Formula & System & Functional & Remark & Result \\
\hline
uncovered (111) face of copper & Cl atom (bonded to Si) of intact adsorbed SiH3Cl, at a coverage of 1.14/nm² & r²SCAN ΔSCF on r²SCAN+rVV10 geometries & its lab check passed, but had no case like this; at best metastable, as a reacted form is lower & Cl 2p3/2 binding energy (referenced to the Fermi level, calibrated to one measured line) 199.14 eV \\
model structure 3 for the SiO2-on-Si(001) system & added Cl atom (bonded to 1 Si at 2.07 Å; 0.4 Å into the amorphous SiO2 from the interface) at a Si dangling bond (backed by three Si, a centre of the Pb family) with added Cl (charge 0; 0.2 Å into the Si from the interface) in a stack & PBEsol ΔSCF on HSE06 geometries & atoms' shifts narrowly missed their lab check; one small model of the interface & binding energy of the chlorine 2p3/2 core level with respect to the top of the silicon valence band, calibrated on one measured line 198.77 eV \\
bare non-crystalline Al2O3 & Cl atom (bonded to Al of the surface) of reacted AlMe2Cl (split into C2H6Al (on Al and O) and Cl (on Al)), at a coverage of 0.90/nm² & PBEsol ΔSCF on r²SCAN+rVV10 geometries & its lab check passed, but had no case like this; one small patch, and a learned potential made the glass; other products may be lower & Cl 2p3/2 core-level binding energy (CLBE, from the surface's pre-adsorption vacuum level, aligned to one measured peak) 204.35 eV \\
clean Ge(100)-p(2×2) surface with asymmetric dimers & Cl atom (in Cl3Hf; bonded to Hf, and to Ge of the surface) of the adsorbed product of the step HfCl4 → HfCl3* + Cl*, at a coverage of 0.78/nm² & PBEsol ΔSCF on r²SCAN+rVV10 geometries & its lab check passed, but had no case like this; the product may have lower forms & Cl 2p3/2 core-level binding energy (CLBE, from the surface's pre-adsorption vacuum level, aligned to one measured peak) 204.11 eV \\
hydroxylated monoclinic HfO2(-111), with 2.3 terminal OH and 2.3 bridging OH per nm² & Cl atom (in Cl3Si; bonded to Si, and to Hf of the surface; one of 2 alike) of the adsorbed product of the step O-H* + SiCl4 → O-SiCl3* + HCl, coverage 0.76 per nm² & HSE06 ΔSCF on r²SCAN+rVV10 geometries & its lab check passed, but had no case like this; the product may have lower forms & Cl 2p3/2 core-level binding energy (CLBE, from the surface's pre-adsorption vacuum level, aligned to one measured peak) 204.42 eV \\
gaseous gallium monochloride (GaCl) & Cl atom (bonded to Ga), isolated-molecule calculation & HSE06 ΔSCF on r²SCAN+rVV10 geometries & its lab check passed, but lacked some of these elements & Cl 2p3/2 ionization potential (IP, relative to vacuum, aligned to one experimental line) 204.89 eV; Cl 2p3/2 core-level shift with respect to H-bound Cl in gaseous HCl -2.50 eV \\
clean AlN(10-10) slab & Cl atom (in Cl3Si; bonded to Si; one of 2 alike) of reacted SiCl4 (split into Cl3Si (on Al and N) and Cl (on Al)), at a coverage of 1.08/nm² & r²SCAN ΔSCF on r²SCAN+rVV10 geometries & its lab check passed, but had no case like this; other products may be lower & Cl 2p3/2 core-level binding energy (CLBE, from the surface's pre-adsorption vacuum level, aligned to one measured peak) 204.91 eV \\
a-InGaZnO4 (6.9 OH/nm²) & Cl atom (bonded to Ga of the surface; accepting an H bond from O) of reacted TaCl5 (split into Cl4Ta (on In and O) and Cl (on Ga)), at a coverage of 0.86/nm² & HSE06 ΔSCF on r²SCAN+rVV10 geometries & its lab check passed, but had no case like this; one small patch, and a learned potential made the glass; the surface is metastable, as it has a lower form; other products may be lower & Cl 2p3/2 core-level binding energy (CLBE, from the surface's pre-adsorption vacuum level, aligned to one measured peak) 202.88 eV \\
uncovered (111) face of iridium & Cl atom (in Cl2Ti; bonded to Ti, and to Ir of the surface) of the adsorbed product of the step TiCl3* → TiCl2* + Cl* (earlier: TiCl4 dissociates at its bond to Cl), at a coverage of 0.98/nm² & PBEsol ΔSCF on r²SCAN+rVV10 geometries & its lab check passed, but had no case like this; the product may have lower forms & Cl 2p3/2 binding energy (referenced to the Fermi level, calibrated to one measured line) 198.61 eV \\
(101) facet of SiO2 in the α-cristobalite phase capped with 4.9 F per nm² & Cl atom (bonded to Zr; one of 4 alike) of intact adsorbed ZrCl4, at a coverage of 0.61/nm² & HSE06 ΔSCF on r²SCAN+rVV10 geometries & its lab check passed, but had no case like this & Cl 2p3/2 core-level binding energy (CLBE, from the surface's pre-adsorption vacuum level, aligned to one measured peak) 205.24 eV \\
bare C54-TiSi2(001) & Cl atom (in C2H6AlCl; bonded to Al, and to Ti of the surface) of reacted AlMe2Cl (inserted into a surface bond), coverage 0.64 per nm² & r²SCAN ΔSCF on r²SCAN+rVV10 geometries & its lab check passed, but had no case like this; the thin slab distorts; the surface is metastable, as it has a lower form; other products may be lower & Cl 2p3/2 binding energy (referenced to the Fermi level, calibrated to one measured line) 199.17 eV \\
Ru(0001)-(2×2) with 0.25 ML of O in hcp sites & Cl atom (bonded to 3 Ru of the surface) of adsorbed atomic Cl, at a coverage of 0.99/nm² & RPBE ΔSCF on r²SCAN+rVV10 geometries & - & Cl 2p3/2 binding energy (referenced to the Fermi level, calibrated to one measured line) 198.77 eV \\
bare NiSi (010) substrate (Pnma axes, b < a, c) & Cl atom (bonded to Si of the surface) of adsorbed atomic Cl, at a coverage of 0.89/nm² & PBEsol ΔSCF on r²SCAN+rVV10 geometries & its lab check passed, but had no case like this; the thin slab distorts; the surface is metastable, as it has a lower form & Cl 2p3/2 binding energy (referenced to the Fermi level, calibrated to one measured line) 198.68 eV \\
amorphous Si3N4 with 4.3 NH2 and 4.3 NH per nm² & Cl atom (bonded to Si) of intact adsorbed SiH2Cl2, coverage 0.86 per nm² & HSE06 ΔSCF on r²SCAN+rVV10 geometries & its lab check passed, but had no case like this; one small patch, and a learned potential made the glass; the surface is metastable, as it has a lower form & Cl 2p3/2 core-level binding energy (CLBE, from the surface's pre-adsorption vacuum level, aligned to one measured peak) 203.74 eV \\
uncovered (111) face of rhodium & Cl atom (bonded to Si) of intact adsorbed SiCl4, at a coverage of 1.01/nm² & r²SCAN ΔSCF on r²SCAN+rVV10 geometries & its lab check passed, but had no case like this; at best metastable, as a reacted form is lower; a charge-transfer final state, so the main line may lie higher & Cl 2p3/2 binding energy (referenced to the Fermi level, calibrated to one measured line) 200.76 eV \\
gaseous titanium tetrachloride (TiCl4) & Cl atom (bonded to Ti; one of 4 alike), isolated-molecule calculation & r²SCAN ΔSCF on r²SCAN+rVV10 geometries & - & Cl 2p3/2 ionization potential (IP, relative to vacuum, aligned to one experimental line) 206.03 eV; Cl 2p3/2 core-level shift with respect to H-bound Cl in gaseous HCl -1.36 eV; initial-state term of ΔEB(Cl 2p3/2) relative to Cl attached to H in HCl gas 0.32 eV; screening contribution to the Cl 2p3/2 binding energy shift with respect to Cl bound to H in gaseous HCl -1.68 eV \\
bare Al(111) & Cl atom (bonded to Al of the surface) of the adsorbed product of the step MoO2Cl2 → MoO2Cl* + Cl*, coverage 0.91 per nm² & r²SCAN ΔSCF on r²SCAN+rVV10 geometries & its lab check passed, but had no case like this; not fully relaxed in its magnetic state; the product may have lower forms & Cl 2p3/2 binding energy (referenced to the Fermi level, calibrated to one measured line) 198.17 eV \\
uncovered (0001) face of cobalt & Cl atom (in Cl2Si; bonded to Si, and to Co of the surface) of reacted SiHCl3 (split into Cl2Si (on Co), H (on Co) and Cl (on Co)), at a coverage of 1.19/nm² & PBEsol ΔSCF on r²SCAN+rVV10 geometries & its lab check passed, but had no case like this; other products may be lower & Cl 2p3/2 binding energy (referenced to the Fermi level, calibrated to one measured line) 198.80 eV \\
O-covered Mo(110) (0.50 ML, threefold sites, 2×1) & Cl atom (bonded to Ti; one of 2 alike) of intact adsorbed TiCl4, at a coverage of 0.89/nm² & r²SCAN ΔSCF on r²SCAN+rVV10 geometries & its lab check passed, but had no case like this; partly dissociated, with a bond stretched by over 18%; at best metastable, as a reacted form is lower & Cl 2p3/2 binding energy (referenced to the Fermi level, calibrated to one measured line) 197.94 eV \\
uncovered (110) face of tungsten & Cl atom (bonded to 3 W of the surface; one of 3 alike) of reacted MoCl5 (split into Cl2Mo (on W) and 3 × Cl (on W)), at a coverage of 0.88/nm² & RPBE ΔSCF on r²SCAN+rVV10 geometries & its lab check passed, but had no case like this; other products may be lower & Cl 2p3/2 binding energy (referenced to the Fermi level, calibrated to one measured line) 199.50 eV \\
Si(110), with one H on each top Si atom & Cl atom (in Cl3Hf; bonded to Hf; one of 3 alike) of the adsorbed product of the step Si-H* + HfCl4 → Si-HfCl3* + HCl, coverage 0.80 per nm² & HSE06 ΔSCF on r²SCAN+rVV10 geometries & its lab check passed, but had no case like this; the product may have lower forms & Cl 2p3/2 core-level binding energy (CLBE, from the surface's pre-adsorption vacuum level, aligned to one measured peak) 204.42 eV \\
clean NiAl(110) slab & Cl atom (bonded to Al, and to Al of the surface; one of 2 alike) of intact adsorbed AlCl3, at a coverage of 1.08/nm² & r²SCAN ΔSCF on r²SCAN+rVV10 geometries & its lab check passed, but had no case like this & Cl 2p3/2 binding energy (referenced to the Fermi level, calibrated to one measured line) 198.91 eV \\
uncovered (110) face of tantalum & Cl atom (bonded to 3 Ta of the surface; Cl-surface Ta 2.52 to 2.72 Å) of reacted AlCl3 (split into Al (on Ta) and 3 × Cl (on Ta)), at a coverage of 0.81/nm² & PBEsol ΔSCF on r²SCAN+rVV10 geometries & its lab check passed, but had no case like this; other products may be lower & Cl 2p3/2 binding energy (referenced to the Fermi level, calibrated to one measured line) 199.93 eV \\
bare RuAl(110) & Cl atom (bonded to Al and 2 Ru of the surface) of reacted MoOCl4 (split into Cl3MoO (on Al and Ru) and Cl (on Al and Ru)), coverage 1.00 per nm² & r²SCAN ΔSCF on r²SCAN+rVV10 geometries & its lab check passed, but had no case like this; other products may be lower & Cl 2p3/2 binding energy (referenced to the Fermi level, calibrated to one measured line) 198.69 eV \\